Computed values

| Compound | Case | Functional | Remark | Saddle-point energy relative to the neutral dangling bond and H2O at infinite separation [eV] |
|---|---|---|---|---|
| As dangling bond (backed by one Al, one Ga and one In) near the interface of Al2O3 on As-terminated In0.5Ga0.5As(001) | 1.1 Å into the In0.5Ga0.5As from interface 1, the upper As-terminated (001) face of In0.5Ga0.5As against Al2O3, total charge 0, reaction: among the atoms of As• + H2O, a step that breaks O-H and forms As-H | RPBE | one path at one site in one model; a more direct path may be much lower; may include a change elsewhere in the stack; not checked against measurements | 0.62 |